Calculations on Y3Hf3Rh9Si2 (P-62m) with r²SCAN yield a spectral width of the hyperbolic regime of 0.00 eV and an average interband ε₂ between 800 and 2500 nm of 37.
With r²SCAN, we obtain for Ti6RhIr (Cmmm) a spectral width of the hyperbolic regime of 0.00 eV and an average interband ε₂ between 800 and 2500 nm of 50.
Calculations on Pd₂ScCa₂ (P4/mbm) with r²SCAN yield a spectral width of the hyperbolic regime of 0.00 eV and an average interband ε₂ between 800 and 2500 nm of 35.
Calculations on CuIr₅Y₆ (Immm) with r²SCAN yield a spectral width of the hyperbolic regime of 0.00 eV and an average interband ε₂ between 800 and 2500 nm of 49.